Calculated properties

PET-OMAD-S (machine-learned potential) predicts that HZO (Pc) (under 12 GPa pressure) has a volume of 10.6 Å³/atom.
DFT (PBE) gives TiSiC2 (Cm) a calculated band gap of 0.99 eV.
PET-OMAD-S (machine-learned potential) predicts that wurtzite boron nitride ((0001)-plane biaxial strain: +0.75%) has an energy relative to the unstrained cell of 2.112 meV/atom and a mean in-plane stress, positive in tension of 7.553 GPa.
SevenNet-0 (machine-learned potential) predicts that gold zinc phosphide (AuZnP3) (C2/m) (+1.5% [100] uniaxial strain) has a volume of 19.0 Å³/atom.